a shorted capacitor of wurtzite GaN (0001) between Ni(111) electrodes, 8 cation planes thick, fcc Ni strained to fit the film, abrupt single-domain model, at the interface that the polarization points toward by r²SCAN+rVV10 (remark: not checked against measurements; the film reconstructed here) => surface density of contacts between the film's Ga and the electrode's Ni 31.4 per nm², minimum distance between Ga in the film and Ni in the electrode 2.37 Å, avg. contact length, film Ga to electrode Ni 2.66 Å
N₂H₄(ads) on Ni(111) by rev-vdW-DF2 (remark: this method missed its lab check) => chemisorption or physisorption energy (negative if bound) -1.29 eV, formation energy w.r.t. NH₃(g) + H₂(g) 0.61 eV
O vacancy with added S near the amorphous HfO₂/amorphous InGa₃Zn₂O₈ interface, 0.2 Å into the amorphous HfO2 from interface 1 by HISS (remark: one site in one model; includes a wider rearrangement of the stack; a lower structure may be missing; not checked against measurements) => binding energy of S relative to a free S atom (positive if bound), charge state +2 before and after binding 1.94 eV, E_bind of S (isolated-atom reference, positive = stable against loss of the atom), EF at the amorphous InGa₃Zn₂O₈ VBM 8.48 eV, E_bind of S (isolated-atom reference, positive = stable against loss of the atom), EF at mid-gap of amorphous InGa₃Zn₂O₈ 4.67 eV, energy required to remove the S atom to a free atom, with the Fermi level at the CBM of amorphous InGa₃Zn₂O₈ 3.05 eV
neutral Ne atom interacting with a neutral Os atom in vacuum, lowest electronic state found, spin-unrestricted by scalar-relativistic r²SCAN => number of unpaired electrons (nα − nβ) at r = 0.25 Å 0.00, number of unpaired electrons (nα − nβ) at r = 0.3 Å 2, number of unpaired electrons (nα − nβ) at r = 0.35 Å 2, number of unpaired electrons (nα − nβ) at r = 0.4 Å 2, number of unpaired electrons (nα − nβ) at r = 0.45 Å 2, number of unpaired electrons (nα − nβ) at r = 0.5 Å 2
In DB (neighbors: 2 P, 1 O) near the Al₂O₃/InP(001) interface (In-terminated InP), 0.4 Å into the InP from interface 2, the lower cation-terminated (001) face of InP against Al2O3, total charge 0, reaction: In• + H2O → In-OH + H by LC-ωPBE (remark: one path at one site in one model; the released atom ends up bonded, not free; not checked against measurements) => apparent reaction barrier measured from the isolated neutral dangling bond and gaseous H₂O 0.94 eV
tetragonal rutile SnO₂, O self-interstitial (Oᵢ), charge +1, spin 1/2, about C1 symmetry, nucleus: O with 3 Sn at 2.05 to 2.10 Å, 2.67 Å from the atom with the most spin by HSE06 => ¹⁷O HFC principal value Aii (lowest in magnitude) -1.41 MHz, oxygen-17 hyperfine interaction tensor eigenvalue with the middle absolute value -1.51 MHz, ¹⁷O A-tensor eigenvalue of largest magnitude -7.89 MHz, core contribution to the ¹⁷O Fermi contact term 1.52 MHz
clean (0001) surface of ruthenium, surface Ru atom (bonded to 9 Ru, and to 2 C of the adsorbate; level with the adsorbate-free surface's top heavy atom; one of 3 alike) beside the adsorbed product of the step RuCp2 → Ru(C5H5)* + C5H5*, coverage 0.99 per nm² by r²SCAN ΔSCF on r²SCAN+rVV10 geometries (remark: its lab check passed, but had no case like this; the product may have lower forms) => Ru 3d5/2 BE (vs. EF, one-point calibration to experiment) 279.71 eV, binding energy offset of the ruthenium 3d5/2 photoemission peak from the substrate's own peak -0.28 eV, initial-state Ru 3d5/2 chemical shift referenced to the substrate signal -0.25 eV, final-state relaxation term in BE(Ru 3d5/2) − BE(substrate Ru 3d5/2) -0.03 eV
H-adatom defect on free-standing monolayer GeS in the puckered phase by r²SCAN+rVV10+SOC (remark: one charge is never the lowest in HSE06 (negative U); such values missed their lab check) => E(+/0) - E_VBM 1.24 eV, donor ionization energy (+/0) 0.72 eV, ε(+1/0) vs. vacuum -4.10 eV, acceptor ionization energy (0/-) 1.02 eV, E_CBM - E(0/-) 0.94 eV, ε(0/-1) vs. vacuum -4.32 eV
hexagonal TaReSi (P-62m), r2SCAN structure by LAK + Boltzmann transport with a constant mean free path (remark: the same calculation in r2SCAN missed its lab check; the mean Hall coefficient's sign depends on the scattering that is assumed; may not be converged) => ordinary Hall coefficient for B ∥ a and ωcτ ≪ 1 at 295 K (RH < 0 for electrons) 0.246 ×10⁻¹⁰ m³/C, initial slope dρ_H/dB of the ordinary Hall resistivity at 295 K for B ∥ c (negative if electron-like) -0.583 ×10⁻¹⁰ m³/C, ordinary RH at 295 K (low-field limit, directional average, negative if electron-like) -0.030 ×10⁻¹⁰ m³/C
α-Al₂O₃ (R-3c), Ru incorporated on the Al sublattice (RuAl), charge -1, no free-carrier scattering, 1e20 defects/cm³, 300 K, relaxation-time approximation by HSE06 (partly with r²SCAN force constants) + T-matrix and Boltzmann transport (remark: the same calculation in r2SCAN missed its lab check on dopants that give free carriers; the defect's scattering is probably a little low) => phonon frequency at 50% cumulative lattice thermal conductivity 4.0 THz, MFP at the 50% point of the phonon thermal conductivity accumulation function 47 nm
beta-Si3N4 (P63/m), C on N's site next to Ge on Si's site, charge 0, spin 1/2, on the N site with 3 Si at a mean 1.73 Å, about Cs symmetry, nucleus: N with 3 Si at 1.73 Å, 2.85 Å from the atom with the most spin, mean of 2 alike by HSE06 => p-orbital spin population in the atom's PAW sphere 0.010 electrons
Si0.5Ge0.5(100)-(2×1), with one H on each dimer atom, etch step (*Si)SiF3 + HF(g) + H2O(g) → *SiH + H2O(g) + SiF4(g) (HF breaking the last Si-Si back bond, with H2O as the proton's relay; once the site has reacted with 2 HF), at a site where one Si atom starts bonded to F at 1.58, F at 1.59, F at 1.59, Si at 2.33 Å, 1.22 nm² cell by r²SCAN+rVV10 (remark: one random arrangement of the alloy) => d(Si–H) of the new bond in the product 1.49 Å
Ni2In3 (P-3m1) by PBEsol (remark: not checked against measurements) => ρ₀λ product along a (constant mean free path approximation) 12.5 ×10⁻¹⁶ Ω m², ρ₀λ product along c (constant mean free path approximation) 18.9 ×10⁻¹⁶ Ω m², ρλ averaged over directions at constant λ 14.1 ×10⁻¹⁶ Ω m²
a-InGaO (In:Ga = 3:1), In atom (bonded to 5 O at 2.09 to 2.25 Å), defect-free, quenched sample 1 by HSE06 on r²SCAN geometries (remark: such values missed their lab check, which had only other elements; a learned potential made the glass) => C_Q (e²qQ/h) of ¹¹⁵In 186 MHz
bare copper(111), reaction PhSH → SPh* + H* (by S-H scission; PhSH = benzenethiol), 0.88 nm² cell by r²SCAN+rVV10 => dTS(S–H) of the bond cleaved in the reaction 1.70 Å, lower bound on ν_imag of the transition state 748 1/cm, zero-point vibrational energy (ZPVE) correction to the transition-state energy vs separated reactants -0.16 eV
an isolated pair of neutral B and Te atoms, lowest electronic state found, head-on collision, by centre-of-mass energy by scalar-relativistic PBE0 (remark: not checked against measurements) => turning-point distance for a collision energy of 1 eV 1.507 Å, turning-point distance for a collision energy of 3 eV 1.451 Å, turning-point distance for a collision energy of 10 eV 1.321 Å, turning-point distance for a collision energy of 30 eV 1.125 Å, turning-point distance for a collision energy of 100 eV 0.851 Å, turning-point distance for a collision energy of 300 eV 0.622 Å
the reaction CoCp2* + H* → Co(Cp)* + CpH* on Al/Co-terminated CoAl(110) by harmonic transition-state theory on optB88-vdW//rev-vdW-DF2 (remark: the same calculation in rev-vdW-DF2 missed its lab check on barriers; the path may rise further; a lower path, on which other bonds change too, may exist; only an estimate, as no saddle converged) => log10 of the backward rate constant in site⁻¹ s⁻¹ at 300 °C and unit coverages -10.7
an isolated pair of neutral Na and Nb atoms, lowest electronic state found, relative to the separate atoms by scalar-relativistic MP2 (remark: not checked against measurements; less sure, as one determinant describes the pair poorly) => E_int at R = 1.6 Å 7.850 eV, E_int at R = 1.8 Å 3.897 eV, E_int at R = 2 Å 1.993 eV, E_int at R = 2.2 Å 0.746 eV, E_int at R = 2.4 Å 0.032 eV, E_int at R = 2.6 Å -0.342 eV
monoclinic (P21/c) ZrO2 with Y on 12.5% of the cation sites and compensating vacancies on 3.12% of the O sites, with the dopants filling adjacent cation planes in turn, normal to the polar phase's b axis, stress-free, Zr28Y4O62 cell by PBEsol => direction-averaged clamped-strain static permittivity 20.1, orientationally averaged ε∞ 5.11, ε_min^S (static, smallest principal value) 17.3, middle eigenvalue of the static dielectric tensor at fixed strain 21.2, ε_max^S (static, largest principal value) 21.9
slab model of the orthorhombic Pbcn HfO₂ (010) surface (free-standing, 2 cation layers), indexed on a 4.9 × 5.7 × 5.2 Å cell, bare by r²SCAN+rVV10 (remark: not checked against measurements) => E_surf (mean of both faces) 1.68 J m⁻², energy with respect to the bulk monoclinic (P21/c) phase 1453.2 meV per cation, bulk energy difference ΔE, parent phase minus monoclinic (P21/c) phase 120.4 meV per cation, absolute electrostatic potential energy difference between the vacuum regions on either side of the slab 0.00 eV
PtCl₂(CO)₂ + CH₄ → PtH(CH₃)Cl₂(CO)₂ (gas phase, oxidative addition) by ωB97X-D3(BJ) => internuclear distance R(C-H) of the ruptured bond in the reaction product 2.44 Å, Mayer bond index for the cleaved C-H bond in the product 0.06, interatomic distance R(Pt-C) of the newly created bond in the product 2.06 Å, Pt-C Mayer BO (bond formed, product) 0.88, interatomic distance R(Pt-H) of the newly created bond in the product 1.54 Å, Pt-H Mayer BO (bond formed, product) 0.84
S on W's site in free-standing monolayer WS2 (2H) under 4% biaxial tension by rev-vdW-DF2 (remark: such values missed their lab check) => acceptor ionization energy (0/-) 1.14 eV, E_CBM - E(0/-) -0.13 eV, ε(0/-1) vs. vacuum -4.60 eV
a-GaZnO (Ga:Zn = 1:2), Ga atom (bonded to 5 O; 3.73 Å from the defect) at an O vacancy (charge 0; the missing O was bonded to 2 Ga and 1 Zn; nearest metals Ga at 1.5 Å, Ga at 1.6 Å, Zn at 2.0 Å, Zn at 2.7 Å and Zn at 3.6 Å) by LAK on r²SCAN geometries (remark: such values missed their lab check; a learned potential made the glass; the sign means little, as η is near 1) => gallium-71 quadrupolar coupling C_Q 31.0 MHz
loss of H⁻ from TaH₂ on gas-phase electron attachment to leave neutral TaH by CCSD(T)//ωB97X-D3(BJ) (remark: not checked against measurements; a ground state's spin is unsure) => 0 K thermochemical threshold energy 1.97 eV